Calculated properties

With DFT-r2SCAN, we obtain for a Ga atom (bonded to 5 O; 3.15 Å from the defect) at interstitial H (charge +1; as a hydroxyl; nearest metals Ga at 2.3 Å, Ga at 2.4 Å, Ga at 2.6 Å, Zn at 2.6 Å and Ga at 3.1 Å) in amorphous oxide of Ga and Zn in the atomic ratio 5:1 (remark: such values missed their lab check; a learned potential made the glass) a ⁷¹Ga quadrupolar coupling constant C_Q of -11.8 MHz and an asymmetry parameter η of the electric field gradient tensor of 0.57.